Simulation summary

- BiNbO4 in Cmcm: r²SCAN magnetic moment 0.00 μB per atom
- BaMgRh2H4 in P4/mmm: r²SCAN+rVV10, from the Fermi surface mean plasma frequency 5.57 eV
- KBaSiP2 in Fmmm: PBE formation energy -0.53 eV per atom
- Sc2MgGa2 in P4/mbm: r²SCAN, for the best-conducting or the mean polarisation (remark: above a zero of ε1 at 1.86 eV that is too damped to count) energy of the lowest plasmon for the best-conducting or the mean polarisation 13.91 eV